DFT results

MS0 gives Lu₂TeS [R-3m] a formation energy from the elements of -1.52 eV/atom.
optB88-vdW predicts that Mo₃W₂Ru [P4/mmm] has a formation energy from the elements of 0.12 eV/atom.
PBEsol gives CoNbVO₆ [P1] a formation energy from the elements of -2.08 eV/atom.
r²SCAN gives YPdRhGe₂ [I-4m2] a formation energy from the elements of -0.87 eV/atom.